Computed values

Experimentally, unstrained Mg2SiO4 (olivine) has a refractive index of 1.651 (at 589 nm, mean index). Mg2SiO4 in P-3m1 (-1.5% uniaxial strain along [1-100]) was studied in HSE06, where its photon energy at which the absorption coefficient reaches 10 μm⁻¹ equals 7.769 eV, its R at 589 nm equals 5.411 %, its optical constant n at 589 nm equals 1.606, its Im(ñ) at 589 nm equals 0.000, its optical constant n at 193 nm equals 1.762 and its Im(ñ) at 193 nm equals 0.000.

Ti4AuAsO2 in P-6m2 was studied in MACE-MPA-0 (machine-learned potential) (remark: doubtful: it relaxed to a cell whose proportions differ from the given one's by over 8%), where its E_f equals -1.51 eV/atom.

AsOFCl2 in P21/c was studied in N12-SX, where its computed min. direct gap equals 4.885 eV.

Cd2Mg3S3Se2 in Imm2 (-0.8% biaxial strain in the (010) plane) was studied in r2SCAN, where its computed min. direct gap equals 2.342 eV.

Within PET-OMat-S (machine-learned potential), MoReGaC in P-3m1 is found to have an E_f of 0.08 eV/atom.

Mo3InO9 in P6mm (+3.6% uniaxial strain along [0001]) was studied in PBEsol, where its volume equals 14.4 Å³/atom.

NiCo6Ge in P-6m2 (+0.75% biaxial strain in the (0001) plane) was studied in PBEsol, where its total magnetic moment per atom equals 1.16 μB per atom.

Within HSE06, V6TeSe in P3 (at 12 GPa) is found to have a computed band-gap energy of 0.00 eV.

Within WC, TaRh3 in P63/mmc is found to have a mean density of states in a window of roughly ±0.2 eV centred on E_F of 0.668 states/eV per atom.

Ta2Re4W in C2/m was studied in PBEsol, where its volume equals 15.5 Å³/atom.

Within mBEEF, Ca2CdO3 in P-3m1 (on the lattice of Ca2MgO3) is found to have an orientationally averaged effective hole mass (harmonic average) of 0.849 m_0.

Within revTPSS, VO in F-43m (remark: not the ground state) is found to have a mean density of states in a window of roughly ±0.4 eV centred on E_F of 0.753 states/eV per atom, a near-E_F spin polarization of 41.95 %, a highest spin moment of any atom of 1.901 Bohr magnetons and a relative energy vs. the R-3m polymorph of 111.0 meV atom⁻¹.

AgBGeS4 in I-4 was studied in HSE06, where its photon energy at which the absorption coefficient reaches 10 μm⁻¹ equals 3.429 eV, its R at 589 nm equals 19.23 %, its optical constant n at 589 nm equals 2.562, its Im(ñ) at 589 nm equals 0.000, its optical constant n at 193 nm equals 2.472 and its Im(ñ) at 193 nm equals 1.613.

Within r2SCAN, Ru2AgCu4 in R3m (+0.75% biaxial strain in the (0001) plane) is found to have a lattice strain perpendicular to the (0001) planes of -0.571 %.

Within r2SCAN-L, ZrMn2Cd3 in P4/mmm is found to have a mean density of states in a window of roughly ±0.4 eV centred on E_F of 0.667 states/eV per atom and a highest spin moment of any atom of 3.809 Bohr magnetons.

Sr2CaNAs in Imma was studied in BLYP+D3, where its computed band-gap energy equals 0.49 eV.

Within PET-OMat-S (machine-learned potential), Hf2W in C2/m is found to have a lowest zone-center optical phonon frequency (negative if imaginary) of 74.83 cm⁻¹.

In experiments on unstrained AgAlSe2 (chalcopyrite, I-42d), the refractive index is 2.47. chalcopyrite AgAlSe2 (+1% uniaxial strain along [001], other dimensions held) was studied in HSE06, where its photon energy at which the absorption coefficient reaches 10 μm⁻¹ equals 3.818 eV, its R at 589 nm equals 18.50 %, its optical constant n at 589 nm equals 2.510, its Im(ñ) at 589 nm equals 0.001, its optical constant n at 193 nm equals 2.379 and its Im(ñ) at 193 nm equals 1.619.

Nb4Ru5Al in P4/mmm was studied in TM, where its mean density of states in a window of roughly ±0.2 eV centred on E_F equals 0.892 states/eV per atom.

Rb3KCu2Sb2 in Pm was studied in PBEsol, where its volume equals 34.1 Å³/atom.

Cr2PtCu in P4/mmm was studied in PET-OMat-S (machine-learned potential), where its Voigt–Reuss–Hill shear modulus equals 98.18 GPa, its modulus of elasticity (Hill average) equals 258.9 GPa, its isotropic Poisson ratio (VRH) equals 0.319, its longitudinal sound speed in the polycrystalline material equals 5.567 km s⁻¹, its S-wave velocity of the polycrystalline material equals 2.873 km s⁻¹ and its Debye temperature Θ_D from the average sound velocity equals 410.9 K.

Zr2BC in Cmcm was studied in PET-OMat-S (machine-learned potential) (remark: without LO-TO splitting), where its ω_max(Γ) equals 621 cm⁻¹.

HfNi2Sb in Fm-3m was studied in SevenNet-0 (machine-learned potential), where its lowest zone-center optical phonon frequency (negative if imaginary) equals 110.9 cm⁻¹.

Within LAK, MgTi2O4 in Fd-3m (-3.6% biaxial strain in the (111) plane) is found to have a computed band-gap energy of 0.00 eV.